crystal, space group, method, result
CaAl₂C₂, "P3̄m1, No. 164", HSE06, theoretical least direct gap 2.77 eV
Ba₃Sn₂As₄, "P2₁/c, No. 14", r2SCAN+rVV10, theoretical least direct gap 1.07 eV; theoretical band gap with spin-orbit coupling 0.95 eV
NiTa₂O₆, "P4₂/mnm, No. 136", HSE06, theoretical least direct gap 4.52 eV; density 8.43 g/cm³; energy above competing phases -35 meV/atom
MgSc2Si2O8, P21/c, HSE06, theoretical least direct gap 6.63 eV
Ba₂CaPd₃O₆, "Fmmm, No. 69", HSE06, theoretical least direct gap 3.15 eV
MgMnTe₂, "R3m, No. 160", HSE06, theoretical least direct gap 3.20 eV
CdZn₄Se₄S, "Imm2, No. 44", HSE06, theoretical least direct gap 2.30 eV; theoretical band gap with spin-orbit coupling 2.19 eV
BaGd₂MgO₅, "Immm, No. 71", HSE06, theoretical least direct gap 4.37 eV; theoretical band gap with spin-orbit coupling 4.36 eV
Ba₄OF₆, "P4₂/nmc, No. 137", r2SCAN, theoretical least direct gap 3.99 eV
Mg₂Te₃O₈, "C2/c, No. 15", HSE06, theoretical least direct gap 4.96 eV; theoretical band gap with spin-orbit coupling 4.90 eV; density 4.84 g/cm³; energy above competing phases -28 meV/atom
Li₂Ca₃Zn₂P₄, "P3̄m1, No. 164", HSE06, theoretical least direct gap 1.56 eV
Bi₂Ge₂S₅, "P3̄m1, No. 164", HSE06+D3, theoretical least direct gap 0.85 eV; theoretical band gap with spin-orbit coupling 0.46 eV; density 6.03 g/cm³; energy above competing phases 87 meV/atom
dolomite-type MgCd(CO₃)₂, "R3̄, No. 148", HSE06, theoretical least direct gap 6.60 eV
9R-BaMnO₃, -, HSE06, theoretical least direct gap 3.59 eV; theoretical band gap with spin-orbit coupling 3.56 eV
SrBi4Te7, P-3m1, HSE06+D3, theoretical least direct gap 0.76 eV; theoretical band gap with spin-orbit coupling 0.06 eV; density 7.63 g/cm³; energy above competing phases 26 meV/atom
Gd₃CdAlS₇, "P6₃, No. 173", HSE06, theoretical least direct gap 3.31 eV